First-principles data

r2SCAN+rVV10 run on InSb(110) surface without adsorbates, reaction GaCl3(g) → GaCl2* + Cl* (dissociative adsorption; GaCl2 goes to the Sb atom and Cl to the In atom) at two bonded surface atoms (bare In and bare Sb), cell cross-section 1.80 nm² parallel to the surface (remark: not checked against measurements) finished: adsorption energy before reaction (negative if bound) = -2.06 eV, reaction energy (from the separated reactants to the product) = -1.61 eV
r2SCAN+rVV10 run on adsorbate-free β-Si3N4(0001), etch step Br2(g) → Br (on 1 N and 1 Si) + Br (on 1 Si) (Br2 breaking its Br-Br bond), computational cell spanning 1.50 nm² in the surface plane (remark: not checked against measurements; the surface is metastable, as it has a lower form) finished: adsorption energy before reaction (negative if bound) = -1.47 eV, reaction energy (from the separated reactants to the product) = -1.84 eV, energy of the same dissociation (from the separated reactants to its lowest product found, which may be bonded otherwise than in the equation) = -2.32 eV
rev-vdW-DF2//r2SCAN+rVV10 run on GaAs(110) surface without adsorbates, reaction SiH4(g) → SiH3* + H* (dissociative adsorption; SiH3 goes to the As atom and H to the Ga atom) at two top atoms that face each other across a trough (bare Ga and bare As), cell cross-section 1.35 nm² parallel to the surface (remark: not checked against measurements) finished: adsorption energy before reaction (negative if bound) = -0.28 eV, reaction energy (from the separated reactants to the product) = -0.14 eV
r2SCAN+rVV10 run on GaN(10-10), with one F on each top Ga and one H on each top N, etch step *GaF + *NH + HF(g) → *GaF-F + *NH-H (HF splitting its H-F bond over GaF and NH), 0.99 nm² cell (remark: not checked against measurements) finished: adsorption energy before reaction (negative if bound) = -0.63 eV, reaction energy (from the separated reactants to the product) = 0.71 eV
r2SCAN+rVV10 run on 2×1 reconstruction of the clean Ge(001) surface, reaction Si4H10(g) → Si2H5* + Si2H5* (dissociative adsorption; the two halves go to facing atoms of two dimer rows) at whichever two nearby dimer atoms give the lowest path (bare Ge and bare Ge), cell cross-section 2.56 nm² parallel to the surface (remark: not checked against measurements) finished: adsorption energy before reaction (negative if bound) = -0.87 eV, reaction energy (from the separated reactants to the product) = -1.82 eV, reaction energy (from the separated reactants to the product, at the best site found) = -2.04 eV
rev-vdW-DF2//r2SCAN+rVV10 run on low-cristobalite SiO2(101) carrying 4.9 single (Q³) SiOH groups per 100 Å², reaction O-B(OMe)2* + H2O → O-B(OH)(OMe)* + MeOH (co-reactant's ligand exchange; following O-H* + B(OMe)3 → O-B(OMe)2* + MeOH; the grafted B is bonded to one O of the surface), calculated in a cell of 1.63 square nanometers (remark: not checked against measurements) finished: adsorption energy before reaction (negative if bound) = -0.70 eV, reaction energy (from the separated reactants to the separated products) = 0.36 eV, reaction energy (from the separated reactants to the separated products, at the best site found) = 0.07 eV, reaction energy (from the separated reactants to the adsorbed products, before desorption) = -0.40 eV, desorption energy of the gaseous product = 0.76 eV
rev-vdW-DF2//r2SCAN+rVV10 run on amorphous Si2N2O surface bearing 1.7 NH2 groups, 3.4 OH groups and 3.4 NH groups per square nanometer, etch step (*NH)2(*O)SiF + H2O(g) → (*NH)2SiF(OH) + *OH (H2O breaking the Si-O back bond), Si site with initial bond lengths Si–F 1.59 Å, Si–O 1.64 Å, Si–N 1.69 and 1.71 Å, 1.64 Å bond cleaved, 1.18 nm² cell (remark: not checked against measurements; one patch of a glass that a learned potential made; one site of one small amorphous model; the surface is metastable, as it has a lower form) finished: adsorption energy before reaction (negative if bound) = -0.50 eV
rev-vdW-DF2//r2SCAN+rVV10 run on (110) surface of silicon with every outermost atom terminated by a single hydrogen atom, etch step (*Si)(*SiH)2Si• + CH2F2(g) → (*Si)(*SiH)2SiF + CH2F(g) (the dangling bond taking F from CH2F2), computational cell spanning 1.25 nm² in the surface plane (remark: not checked against measurements) finished: adsorption energy before reaction (negative if bound) = -0.14 eV, reaction energy (from the separated reactants to the separated products) = -0.49 eV, reaction energy (from the separated reactants to the adsorbed products, before desorption) = -0.60 eV, desorption energy of the gaseous product = 0.11 eV
RPBE//r2SCAN+rVV10 run on a-InGaZnO4 surface, OH coverage 6.9 nm⁻², reaction O-SnBr3* + H2O → O-SnBr2(OH)* + HBr (co-reactant's ligand exchange; following O-H* + SnBr4 → O-SnBr3* + HBr; the grafted Sn is bonded to three O of the surface), cell cross-section 1.16 nm² parallel to the surface (remark: not checked against measurements; one patch of a glass that a learned potential made) finished: adsorption energy before reaction (negative if bound) = -0.63 eV, reaction energy (from the separated reactants to the separated products, at the best site found) = 0.05 eV
rev-vdW-DF2//r2SCAN+rVV10 run on H-terminated (110) face of diamond, reaction SiH3(g) + H* → SiH4(g) (abstraction by a radical) at a surface C atom, cell cross-section 1.07 nm² parallel to the surface (remark: not checked against measurements) finished: adsorption energy before reaction (negative if bound) = -0.23 eV, reaction energy (from the separated reactants to the separated products) = 0.23 eV, reaction energy (from the separated reactants to the adsorbed products, before desorption) = -0.02 eV, desorption energy of the gaseous product = 0.25 eV
ωB97M-V//r2SCAN+rVV10 run on bare InAs(111)B-(2×2), reaction HCl(g) → Cl* + H* (dissociative adsorption) at two atoms of one trimer (bare As and bare As), cell cross-section 1.92 nm² parallel to the surface (remark: not checked against measurements) finished: adsorption energy before reaction (negative if bound) = -0.25 eV, reaction energy (from the separated reactants to the product) = 1.13 eV, reaction energy (from the separated reactants to the product, at the best site found) = 1.12 eV
rev-vdW-DF2//r2SCAN+rVV10 run on ZnF2(110) with a single ZnF2 unit added, ligand transfer F* + BCl3 → Cl* + BFCl2, which hands Cl to the added Zn atom (originally bonded to 5 F), simulation cell with a 1.65 nm² cross-section parallel to the surface (remark: not checked against measurements) finished: adsorption energy before reaction (negative if bound) = -1.34 eV, reaction energy (from the separated reactants to the adsorbed products, before desorption) = -1.36 eV, reaction energy (from the separated reactants to the separated products, in the surface's lowest form found) = -0.99 eV
RPBE//r2SCAN+rVV10 run on fluorinated β-phase Ga2O3(010) with 11.6 F per square nanometre, ligand transfer F* + SiF3Cl → Cl* + SiF4, which hands Cl to a top Ga atom (originally bonded to 3 F and 2 O), simulation cell with a 1.37 nm² cross-section parallel to the surface (remark: not checked against measurements; the surface is metastable, as it has a lower form) finished: adsorption energy before reaction (negative if bound) = 0.44 eV, reaction energy (from the separated reactants to the adsorbed products, before desorption) = 0.72 eV
r2SCAN+rVV10 run on α-AlF3(01-12) plus one AlF3 unit, ligand transfer F* + TiCl4 → Cl* + TiFCl3, which hands Cl to the added Al atom (originally bonded to 5 F; already with 1 Cl in place of as many F), simulation cell with a 1.92 nm² cross-section parallel to the surface (remark: not checked against measurements) finished: adsorption energy before reaction (negative if bound) = -1.65 eV, reaction energy (from the separated reactants to the separated products) = 0.35 eV, reaction energy (from the separated reactants to the adsorbed products, before desorption) = -1.51 eV, desorption energy of the gaseous product = 1.87 eV
HSE06-D3(BJ)//r2SCAN+rVV10 run on bare (001) face of AlAs with the β-type centered (4×4) reconstruction, reaction Ga(CH3)3(g) → Ga(CH3)2* + CH3* (dissociative adsorption) at the two atoms of one dimer (bare As and bare As), the block's central dimer, A_cell = 1.28 nm² (remark: not checked against measurements) finished: adsorption energy before reaction (negative if bound) = -0.77 eV, reaction energy (from the separated reactants to the product) = -1.41 eV
ωB97M-V//r2SCAN+rVV10 run on bare MgO(100), reaction H2 → H* + H* (dissociative adsorption), 1.41 nm² cell (remark: not checked against measurements) finished: adsorption energy before reaction (negative if bound) = -0.09 eV
RPBE//r2SCAN+rVV10 run on amorphous-phase AlOF, ligand transfer F* + Zn(CH3)2 → CH3* + ZnF(CH3), which hands CH3 to a top Al atom (originally bonded to 4 F and 2 O), simulation cell with a 1.39 nm² cross-section parallel to the surface (remark: not checked against measurements; one site of one small amorphous model; the starting site has a lower form) finished: adsorption energy before reaction (negative if bound) = 0.53 eV, reaction energy (from the separated reactants to the separated products) = 1.39 eV, reaction energy (from the separated reactants to the adsorbed products, before desorption) = 0.95 eV, desorption energy of the gaseous product = 0.43 eV
RPBE//r2SCAN+rVV10 run on (100) surface of Si0.5Ge0.5 in the 2×1 reconstruction with one H at each end of every dimer, etch step (*Ge)(*Si)(*SiH)GeF + HF(g) → (*Si)(*SiH)GeF2 + *GeH (HF breaking the Ge-Ge back bond), Ge with F at 1.77 Å, Si at 2.40 and 2.47 Å and Ge at 2.44 Å in the initial state, 2.44 Å bond ruptured, 1.22 nm² per cell (remark: not checked against measurements; one random arrangement of the alloy) finished: adsorption energy before reaction (negative if bound) = -0.21 eV, reaction energy (from the separated reactants to the product) = 0.56 eV
rev-vdW-DF2//r2SCAN+rVV10 run on fluorinated monoclinic ZrO2(001), with 7.5 bridging F per nm², etch step HCl(g) → Cl (on 1 Zr) + H (on 1 O) (HCl splitting its H-Cl bond, starting over Zr and O), computational cell spanning 1.07 nm² in the surface plane (remark: not checked against measurements) finished: adsorption energy before reaction (negative if bound) = -0.24 eV, reaction energy (from the separated reactants to the product) = -1.09 eV
RPBE//r2SCAN+rVV10 run on hydroxylated monoclinic-phase HfO2 (-111), OH site density 2.3 per nm² terminal plus 2.3 per nm² bridging, reaction O-Zr(NMe2)3* + H2O → O-Zr(NMe2)2(OH)* + HNMe2 (co-reactant's ligand exchange; following O-H* + Zr(NMe2)4 → O-Zr(NMe2)3* + HNMe2; the grafted Zr is bonded to two O of the surface), cell cross-section 1.31 nm² parallel to the surface (remark: not checked against measurements) finished: adsorption energy before reaction (negative if bound) = -0.61 eV, reaction energy (from the separated reactants to the separated products) = -0.91 eV, reaction energy (from the separated reactants to the adsorbed products, before desorption) = -0.52 eV, desorption energy of the gaseous product = -0.39 eV
rev-vdW-DF2//r2SCAN+rVV10 run on 3C-SiC(001)-2×1:H, reaction SiH4(g) + H* → SiH3* + H2(g) (exchange with a surface group; the molecule's Si atom gives one of its own H atoms to the leaving group, and takes the surface's) at a surface Si atom, cell cross-section 1.52 nm² parallel to the surface (remark: not checked against measurements) finished: adsorption energy before reaction (negative if bound) = -0.17 eV, reaction energy (from the separated reactants to the separated products) = 0.06 eV, reaction energy (from the separated reactants to the adsorbed products, before desorption) = 0.04 eV, desorption energy of the gaseous product = 0.02 eV
ωB97M-V//r2SCAN+rVV10 run on hydroxylated (111) surface of bixbyite-type Y2O3, bearing 3.1 bridging OH groups per square nanometre, reaction O-Y(MeCp)2* + H2O → O-Y(MeCp)(OH)* + MeCpH (co-reactant's ligand exchange; following O-H* + Y(MeCp)3 → O-Y(MeCp)2* + MeCpH; the grafted Y is bonded to one O and one OH of the surface), cell cross-section 1.94 nm² parallel to the surface (remark: not checked against measurements) finished: adsorption energy before reaction (negative if bound) = -1.03 eV, reaction energy (from the separated reactants to the separated products) = 0.45 eV, reaction energy (from the separated reactants to the separated products, at the best site found) = -0.52 eV, reaction energy (from the separated reactants to the adsorbed products, before desorption) = -0.22 eV, desorption energy of the gaseous product = 0.67 eV
RPBE//r2SCAN+rVV10 run on amorphous Al2O3 with an unpassivated surface, ligand transfer O* + BBr3 → O-BBr2* + Br*, which hands Br to a top Al atom (originally bonded to 3 O), simulation cell with a 1.11 nm² cross-section parallel to the surface (remark: not checked against measurements; one patch of a glass that a learned potential made) finished: adsorption energy before reaction (negative if bound) = -1.23 eV, reaction energy (from the separated reactants to the product) = -1.92 eV
HSE06-D3(BJ)//r2SCAN+rVV10 run on H-covered AlN(000-1), reaction GeH4(g) + H* → GeH3* + H2(g) (exchange with a surface group; the molecule's Ge atom gives one of its own H atoms to the leaving group, and takes the surface's) at a surface N atom, θ(H) = 3/4 of atop sites, 1.00 nm² surface cell (remark: not checked against measurements) finished: adsorption energy before reaction (negative if bound) = -0.44 eV, reaction energy (from the separated reactants to the separated products) = -0.07 eV, reaction energy (from the separated reactants to the adsorbed products, before desorption) = -0.20 eV, desorption energy of the gaseous product = 0.13 eV